{"formula": "aluminum", "sg": "Fm-3m", "case": "sheared along [11-2] on the (111) plane with hydrostatic pressure held at 4 GPa, remaining stresses relaxed, stress and strain referenced to the hydrostatically compressed crystal", "xc": "DFT-r2SCAN", "separation of the neighboring aluminum atoms pulled apart most when sheared to 0% strain [angstrom]": 2.783, "separation of the neighboring aluminum atoms pulled apart most when sheared to 1.4% strain [angstrom]": 2.802, "separation of the neighboring aluminum atoms pulled apart most when sheared to 3.5% strain [angstrom]": 2.830, "separation of the neighboring aluminum atoms pulled apart most when sheared to 7% strain [angstrom]": 2.881, "separation of the neighboring aluminum atoms pulled apart most when sheared to 10.5% strain [angstrom]": 2.937, "separation of the neighboring aluminum atoms pulled apart most when sheared to 14% strain [angstrom]": 2.995}